First-principles data

O-site vacancy in a low-density amorphous InGaZnO4 model (5.24 g/cm³), mean over sites by HSE06 (relaxed in HSE06) (remark: a learned potential made the glass; not checked against measurements; the RPA puts such levels lower in energy) → (0/2+) defect level below the bottom of the conduction band 0.21 eV, E_C − ε(+2/0) after any downhill hop in each charge state 0.11 eV